{"compound": "Li5AuO2Te", "space_group": "No. 123", "method": "r2SCAN", "density ρ [g/cm3]": 4.777, "mean NN distance [Å]": 2.124, "a [Å]": 4.043, "unit-cell parameter c [Å]": 8.321, "mean Li-site bond distance (CN = 2) [Å]": 2.054}
{"compound": "TaSbV2O10", "space_group": "No. 38", "method": "r2SCAN", "density ρ [g/cm3]": 4.408, "mean NN distance [Å]": 1.779, "a [Å]": 6.835, "lattice parameter b [Å]": 6.874, "unit-cell parameter c [Å]": 9.052, "mean Sb-site bond distance (CN = 5) [Å]": 1.933}